Calculated properties

r²SCAN with HSE06 band edges run on 4H-CSi, iridium substitutional on silicon, at the 2b Wyckoff position with 4 C nearest neighbours, average distance 1.89 Å (remark: spin-orbit coupling matters here, and is left out; less sure for a partly filled d or f shell; a charge may not be stable; the host's gap may be too narrow) finished: transition level above valence band (-1/-2) = 2.91 eV, transition level below conduction band (-1/-2) = 0.23 eV
HISS run on m-HfO2, zirconium substitutional on hafnium complexed with hydrogen in an interstitial position, μ_tot(q = +1) = 0 μB, μ_tot(q = 0) = 1 μB (remark: one charge is never the lowest (negative U); this method missed its lab check) finished: transition level above valence band (+1/0) = 5.81 eV, transition level below conduction band (+1/0) = 0.77 eV
rev-vdW-DF2 run on an adatom of K on free-standing monolayer 2H-WSe2 (remark: a shallow level, mostly set by the cell's size; depends on the cell's size; such values missed their lab check) finished: transition level above valence band (+1/0) = 1.22 eV, transition level below conduction band (+1/0) = 0.37 eV, transition level relative to the vacuum level (+1/0) = -4.09 eV
rev-vdW-DF2 run on N_S–V_S complex with the vacancy across the layer in free-standing monolayer 2H-WS2 (remark: such values missed their lab check) finished: transition level above valence band (+1/0) = 0.58 eV, transition level below conduction band (+1/0) = 1.29 eV, transition level relative to the vacuum level (+1/0) = -5.35 eV, transition level above valence band (0/-1) = 1.30 eV, transition level below conduction band (0/-1) = 0.56 eV, transition level relative to the vacuum level (0/-1) = -4.63 eV
HSE06 hybrid DFT run on α-Al2O3 [R-3c], tantalum in an interstitial position (remark: a lower state may be missing; spin-orbit coupling matters here, and is left out; less sure for a partly filled d or f shell; the host's gap may be too narrow; this method missed its lab check) finished: transition level above valence band (+3/+1) = 5.25 eV, transition level below conduction band (+3/+1) = 2.86 eV, transition level above valence band (+1/0) = 7.02 eV, transition level below conduction band (+1/0) = 1.09 eV, transition level above valence band (0/-2) = 7.13 eV, transition level below conduction band (0/-2) = 0.98 eV
r2SCAN meta-GGA run on β-Ga2O3 [C2/m], carbon substitutional on oxygen complexed with a silicon substitutional on gallium, lowest-energy configuration for each charge state (remark: the pair may not be bound; not checked against measurements) finished: transition level above valence band (+1/0) = 1.94 eV, pressure coefficient of the transition level's height above the valence band (+1/0) = -2 meV/GPa, pressure coefficient of the transition level's depth below the conduction band (+1/0) = 47 meV/GPa
DD-r²SCAN run on β-N4Si3, carbon substitutional on nitrogen complexed with oxygen in an interstitial position, lowest-energy configuration for each charge state (remark: its two charges lie on unlike sites or axes; not checked against measurements) finished: transition level above valence band (+1/0) = 1.65 eV, pressure coefficient of the transition level's height above the valence band (+1/0) = -49 meV/GPa, pressure coefficient of the transition level's depth below the conduction band (+1/0) = 63 meV/GPa
r²SCAN+rVV10 with HSE06 band edges run on hexagonal BN, rhenium substitutional on boron (remark: spin-orbit coupling matters here, and is left out; less sure for a partly filled d or f shell; the host's gap may be too narrow) finished: transition level above valence band (+1/0) = 2.28 eV, transition level below conduction band (+1/0) = 3.24 eV, transition level above valence band (0/-1) = 3.98 eV, transition level below conduction band (0/-1) = 1.53 eV, transition level above valence band (-1/-2) = 5.11 eV, transition level below conduction band (-1/-2) = 0.40 eV
rev-vdW-DF2 run on B on S's site in free-standing monolayer 1T-SnS2 (remark: the same atoms are lower as another defect; such values missed their lab check) finished: transition level above valence band (+2/+1) = -0.28 eV, transition level below conduction band (+2/+1) = 1.77 eV, transition level relative to the vacuum level (+2/+1) = -7.23 eV, transition level above valence band (+1/-1) = 1.02 eV, transition level below conduction band (+1/-1) = 0.47 eV, transition level relative to the vacuum level (+1/-1) = -5.93 eV
HSE06 hybrid DFT run on cubic Sc2O3 [Ia-3], interstitial As (remark: a lower state may be missing; the host's gap may be too narrow; this method missed its lab check) finished: transition level above valence band (+3/+1) = 2.84 eV, transition level below conduction band (+3/+1) = 2.87 eV
r2SCAN meta-GGA run on diamond cubic Si [Fd-3m], Bi on Si's site next to a vacancy of Si, net spin 1 μB at charge 0 and 2 μB at charge -1 (remark: the spin is unsure; may be a broken-symmetry spin state; this method missed its lab check) finished: transition level above valence band (0/-1) = 0.56 eV, transition level below conduction band (0/-1) = 0.21 eV
DD-r²SCAN run on C [Fd-3m], nitrogen substitutional complexed with a nitrogen substitutional, lowest-energy configuration for each charge state finished: transition level above valence band (+1/0) = 1.42 eV, pressure coefficient of the transition level's height above the valence band (+1/0) = 3 meV/GPa, pressure coefficient of the transition level's depth below the conduction band (+1/0) = 3 meV/GPa
HSE06 hybrid DFT run on tetragonal perovskite BaO3Ti, chromium substitutional on titanium (remark: the perfect host is probably unstable at 0 K; less sure for a partly filled d or f shell; the host's gap is unsure; this method missed its lab check) finished: transition level above valence band (+2/+1) = 0.58 eV, transition level below conduction band (+2/+1) = 2.79 eV
r2SCAN meta-GGA run on one N atom replacing one O atom in amorphous In-Ga-Zn oxide (In:Ga:Zn atomic ratio 1:3:2), nearest neighbors of the original O atom: Ga (1.84 Å), Zn (1.98 Å), Ga (2.01 Å), Zn (2.16 Å) (remark: a learned potential made the glass; not checked against measurements, and a related check on crystals missed; one site in one model) finished: transition level above valence band (+1/-1) = 0.87 eV
HSE06 hybrid DFT run on baddeleyite (O2Zr), sulfur substitutional on oxygen, 3-coordinate O site, mean O–Zr bond length 2.09 Å, spin-only moments 0 μB (charge 0) and 1 μB (charge -1) finished: transition level above valence band (0/-1) = 5.11 eV, transition level below conduction band (0/-1) = 0.18 eV
dielectric-dependent range-separated hybrid r²SCAN run on S_i (within the layer) in free-standing single-layer GaS (remark: one charge is never the lowest in HSE06 (negative U); a charge is only barely stable; such values missed their lab check) finished: transition level above valence band (+1/0) = 0.46 eV, transition level below conduction band (+1/0) = 3.83 eV, transition level relative to the vacuum level (+1/0) = -6.88 eV
HISS run on alpha-quartz O2Si [P3221], osmium substitutional on silicon, total magnetization (μB): 0 for q = 0, 1 for q = -1, metastable minimum for q = -1 (remark: the spin is unsure; a lower electronic state was found; this method missed its lab check) finished: transition level above valence band (0/-1) = 5.84 eV, transition level below conduction band (0/-1) = 3.14 eV
r²SCAN+rVV10 on r²SCAN geometries run on an extra Ru atom in amorphous AlN, mean over cells' lowest sites (remark: not checked against measurements; a learned potential made the glass; charge or spin leaves the guest in some cells; inside a band) finished: transition level above valence band (+4/+3) = -0.42 eV, transition level above valence band (+3/+2) = -0.06 eV
dielectric-dependent range-separated hybrid r²SCAN run on single C atom adsorbed on a suspended 2H-MoTe2 monolayer (remark: the defect holds the carrier little better than the perfect sheet does; the same atoms are lower as another defect; such values missed their lab check) finished: transition level above valence band (0/-2) = 2.03 eV, transition level below conduction band (0/-2) = -0.12 eV, transition level relative to the vacuum level (0/-2) = -3.37 eV
DD-RSH-CAM run on GeSi3 [P-4m2], Cu on Si's site, an ordered alloy, on the 2g site with 2 Si + 2 Ge neighbours at a mean 2.38 Å (remark: may be too deep; less sure for a partly filled d or f shell; this method missed its lab check) finished: transition level above valence band (0/-1) = 0.48 eV, transition level below conduction band (0/-1) = 0.42 eV
rev-vdW-DF2 run on Cl on As's site in free-standing monolayer arsenene (buckled honeycomb) (remark: depends on the cell's size; the same atoms are lower as another defect; such values missed their lab check) finished: transition level above valence band (+1/0) = -0.32 eV, transition level below conduction band (+1/0) = 1.89 eV, transition level relative to the vacuum level (+1/0) = -5.82 eV
r²SCAN+rVV10 with spin–orbit coupling run on W_Zr in free-standing monolayer 1T-ZrSe2 (remark: such values missed their lab check) finished: transition level above valence band (0/-1) = 0.38 eV, transition level below conduction band (0/-1) = 0.31 eV, transition level relative to the vacuum level (0/-1) = -5.46 eV
DD-RSH-CAM run on orthorhombic F3Y [Pnma], germanium substitutional on yttrium (remark: the host's gap may be too wide; this method missed its lab check) finished: transition level above valence band (+1/-1) = 7.23 eV, transition level below conduction band (+1/-1) = 6.34 eV, transition level above valence band (-1/-2) = 10.79 eV, transition level below conduction band (-1/-2) = 2.78 eV
DD-RSH-CAM + a hydrogenic model with r²SCAN's band mass run on alpha-GeTe [R3m], Sb on Te's site (remark: spin-orbit coupling matters here, and is left out; this method missed its lab check) finished: transition level above valence band (0/-1) = 0.00 eV, transition level below conduction band (0/-1) = 0.55 eV
HSE06 + a hydrogenic model with r²SCAN's band mass run on cubic O3SrTi, phosphorus substitutional on titanium (remark: the host's gap is unsure; this method missed its lab check) finished: transition level above valence band (+1/0) = 3.33 eV, transition level below conduction band (+1/0) = 0.00 eV
r²SCAN with HSE06 band edges run on C-type O3Y2, gold in an interstitial position (remark: a lower state may be missing; spin-orbit coupling matters here, and is left out; less sure for a partly filled d or f shell; the carriers may be the host's own; an unsure finite-size correction; the host's gap may be too narrow) finished: transition level above valence band (+3/+1) = 1.18 eV, transition level below conduction band (+3/+1) = 4.48 eV
DD-PBE0 on r²SCAN geometries run on an extra In atom in amorphous SiO2 of ordinary density, built by bond switching, mean over cells' lowest sites (remark: not checked against measurements; the glass is a bond-switching model) finished: transition level above valence band (+3/+2) = 2.55 eV, transition level above valence band (+2/+1) = 2.57 eV, transition level above valence band (+1/0) = 7.74 eV
HSE06 hybrid DFT run on ordered Hf0.5Zr0.5O2 [P-1], titanium substitutional on hafnium, ordered alloy (remark: less sure for a partly filled d or f shell; the host's gap may be too narrow; this method missed its lab check) finished: transition level above valence band (0/-1) = 3.74 eV, transition level below conduction band (0/-1) = 1.71 eV
r²SCAN+rVV10 on r²SCAN geometries run on cobalt interstitial in amorphous Al2O3, lowest-energy site per supercell, averaged over supercells (remark: not checked against measurements; a learned potential made the glass) finished: transition level above valence band (+2/+1) = 2.52 eV, transition level above valence band (+1/-1) = 3.60 eV
r²SCAN with HSE06 band edges run on Al3N4Y [Cm], ruthenium substitutional on aluminum, chemically ordered alloy, 2a site, 4 N neighbors, mean bond length 1.95 Å (remark: less sure for a partly filled d or f shell; an unsure finite-size correction; the host's gap may be too narrow) finished: transition level above valence band (+3/+2) = 0.49 eV, transition level below conduction band (+3/+2) = 3.22 eV
r²SCAN with HSE06 band edges run on InAl7N8 [Cm], W on In's site, an ordered alloy (remark: spin-orbit coupling matters here, and is left out; less sure for a partly filled d or f shell; a charge may not be stable; the host's gap may be too narrow) finished: transition level above valence band (0/-1) = 4.47 eV, transition level below conduction band (0/-1) = 0.06 eV
dielectric-dependent range-separated hybrid r²SCAN run on Si_Mo in free-standing monolayer MoSi2N4 (remark: such values missed their lab check) finished: transition level above valence band (+1/0) = 0.42 eV, transition level below conduction band (+1/0) = 2.43 eV, transition level relative to the vacuum level (+1/0) = -5.61 eV, transition level above valence band (0/-1) = 1.32 eV, transition level below conduction band (0/-1) = 1.53 eV, transition level relative to the vacuum level (0/-1) = -4.70 eV